| compound | case | theory | remark | result |
|---|---|---|---|---|
| the gas-phase dissociative electron attachment e⁻ + Si(OH)(OMe)3 → Si(OMe)3⁻ + OH | - | B2GP-PLYP-D3(BJ)//ωB97X-D3(BJ) | not checked against measurements | thermochemical threshold energy at 0 K 4.54 eV |
| polar orthorhombic Hf0.5Zr0.5O2 containing Ge on 6.25% of cation sites and uncompensated V_O on 1.56% of O sites | cell and ions relaxed to zero stress, single Hf15Zr15Ge2O63 SQS cell | r2SCAN+rVV10 | not checked against measurements | Hill bulk modulus 197 GPa; Hill shear modulus 101 GPa |
| 4H-CSi | C self-interstitial (C_i), 4H polytype, charge -1, spin 1/2, about Cs symmetry, nucleus: C with 1 C at 1.43 Å and 3 Si at 1.78 to 2.03 Å, part of the defect, 1.43 Å from the atom with the most spin | PBEsol on HSE06 geometries | - | isotropic ¹³C hyperfine coupling a -5.41 MHz; axial ¹³C hyperfine coupling b (A∥ = a + 2b) 11.1 MHz; net spin on the atom (in its Voronoi cell) 0.094 electrons |
| amorphous SiO2 with 4.1 OH per nm² | Al atom (in C2H5Al; bonded to C, and to 2 O of the surface) of the adsorbed product of the step O-H* + O-AlEt2* → (O)2AlEt* + C2H6 (earlier: AlEt3 monomer binds at O-H and loses Et as C2H6), coverage 0.69 per nm² | HSE06 ΔSCF on r2SCAN+rVV10 geometries | not checked against measurements; one small patch, and a learned potential made the glass; the surface is metastable, as it has a lower form; the product may have lower forms | core-level Al 2p3/2 binding-energy shift (relative to Al bonded to 3 C in gaseous AlEt3) 1.71 eV |
| Ru(0001), with a quarter layer of O in hcp hollows (2×2) | O atom (bonded to C and Hf, and to Ru of the surface; one of 2 alike) of intact adsorbed Hf(OMe)4, coverage 0.99 per nm² | RPBE ΔSCF on r2SCAN+rVV10 geometries | not checked against measurements | core-level O 1s binding-energy shift (relative to O bonded to C and Hf in gaseous Hf(OMe)4, after adding the adsorbate-free surface's work function) -0.86 eV |
| InGaZnO4 in the amorphous phase | O atom (bonded to 1 In, 1 Ga and 1 Zn; to 1 In, 2 Ga and 1 Zn without the defect; 2.71 Å from the defect) at an O vacancy holding two H (charge +2; as one H on metal and a hydroxyl; the missing O was bonded to 1 In, 1 Ga and 1 Zn; nearest metals Zn at 1.9 Å, Ga at 2.0 Å, In at 2.5 Å, Ga at 2.7 Å and Ga at 3.1 Å) | r²SCAN | such values missed their lab check; a learned potential made the glass; the sign means little, as η is near 1 | quadrupole coupling C_Q of ¹⁷O -3.45 MHz; field-gradient asymmetry η 0.95 |
| (2×1) Si(100) with one fluorine atom chemisorbed on each atom of the surface dimers | etch step (*Si)2(*SiF)SnF + HF(g) → (*Si)2SnF2 + *SiHF (HF breaking the Sn-Si dimer bond; Sn in place of the reacting Si atom), 1.18 nm² surface cell | r2SCAN+rVV10 | - | Sn-F distance at the transition state (a bond that the reaction forms) 2.19 Å; Si-H distance at the transition state (a bond that the reaction forms) 2.04 Å; F-H distance at the transition state (a bond that the reaction breaks) 1.06 Å; Sn-Si distance at the transition state (a bond that the reaction breaks) 3.23 Å; lower bound on the transition state's imaginary frequency 287 cm-1 |
| CH3CH_ads → CH3C_ads + H_ads on aluminum-terminated theta-phase CuAl2(001) | - | RPBE//rev-vdW-DF2 | not checked against measurements | reaction energy (each species adsorbed separately) 0.33 eV |